## trigonal Al3Pt2 (P-3m1, No. 164), freestanding 0.76-nm-diameter nanowire oriented along the [2-1-10] direction, wire stoichiometry Al7Pt5, 12 atoms in the 1D unit cell
PBEsol + non-self-consistent spin-orbit coupling on rescaled r²SCAN geometries results
DOS at EF: 0.434 states/(eV atom)